| crystal | case | method | remark | calculated mean energy of the second-lowest majority-spin Mn d level in the gap (above the valence band edge) [eV] | calculated bottom of the second-lowest majority-spin Mn d level in the gap (above the valence band edge) [eV] | calculated top of the second-lowest majority-spin Mn d level in the gap (above the valence band edge) [eV] | filling of the second-lowest majority-spin Mn d level in the gap [%] | share on Mn of the second-lowest majority-spin Mn d level in the gap [%] |
|---|---|---|---|---|---|---|---|---|
| Fd-3m Si_(1−x)Mn_x with x = 0.781% (3.9×10²⁰ substitutional Mn atoms per cm³) | periodic neutral impurities, r2SCAN lattice of the undoped host, spin-orbit coupling neglected | r²SCAN | not checked against measurements; the valence band edge is ill-defined | 0.54 | 0.49 | 0.67 | 0.0 | 26 |